Calculated properties

Ca4F10Mg in I4/m, tetragonal
functional: r2SCAN meta-GGA
elastic constant C16: 19.9 GPa

AgInZrTe3 in P21/m
functional: r2SCAN+rVV10
elastic constant C11: 39.9 GPa
elastic constant C12: 20.3 GPa
elastic constant C13: 28.0 GPa
elastic constant C22: 65.8 GPa
elastic constant C23: 21.4 GPa
elastic constant C33: 52.5 GPa

AuSnZr6 in Pm-3, cubic
functional: r2SCAN meta-GGA
elastic constant C11: 226 GPa
elastic constant C12: 58.3 GPa
elastic constant C44: 53.6 GPa

Ca2H5Ir in I4mm, tetragonal
functional: r2SCAN meta-GGA
elastic constant C11: 103 GPa
elastic constant C12: 36.6 GPa
elastic constant C13: 26.9 GPa
elastic constant C33: 117 GPa
elastic constant C44: 37.1 GPa
elastic constant C66: 51.4 GPa

C3H9N3O3 in P-1, triclinic
functional: r2SCAN+rVV10
elastic constant C45: 1.1 GPa
elastic constant C46: -0.1 GPa
elastic constant C56: 0.0 GPa

Cr3S8Sn in R-3m, rhombohedral
functional: r2SCAN meta-GGA
elastic constant C11: 74.9 GPa
elastic constant C12: 29.8 GPa
elastic constant C13: 23.9 GPa
elastic constant C33: 87.7 GPa
elastic constant C44: 20.2 GPa
elastic constant C14: 3.9 GPa

N6TaY5 in C2/m, monoclinic
functional: r2SCAN meta-GGA
elastic constant C46: 7.8 GPa

C20H28N4NiO14 in P-1, triclinic
functional: r2SCAN+rVV10
elastic constant C24: 2.3 GPa
elastic constant C25: -7.7 GPa
elastic constant C26: 24.6 GPa
elastic constant C34: 2.0 GPa
elastic constant C35: -8.4 GPa
elastic constant C36: -1.2 GPa

NaSr4Sb3O12 in P21/c
functional: r2SCAN meta-GGA
elastic constant C44: 71.4 GPa
elastic constant C55: 56.6 GPa
elastic constant C66: 69.5 GPa
elastic constant C15: -4.0 GPa
elastic constant C25: -9.1 GPa
elastic constant C35: -1.9 GPa

K2C3O3N3H in Cmcm
functional: r2SCAN meta-GGA
elastic constant C44: 3.2 GPa
elastic constant C55: 10.4 GPa
elastic constant C66: 18.6 GPa

AuFe2Sc6 in Immm, orthorhombic
functional: r2SCAN meta-GGA
elastic constant C44: 30.9 GPa
elastic constant C55: 39.9 GPa
elastic constant C66: 41.8 GPa

MgPd2SrZn in I-4m2, tetragonal
functional: r2SCAN meta-GGA
elastic constant C11: 93.2 GPa
elastic constant C12: 45.4 GPa
elastic constant C13: 63.5 GPa
elastic constant C33: 98.7 GPa
elastic constant C44: 28.8 GPa
elastic constant C66: 24.0 GPa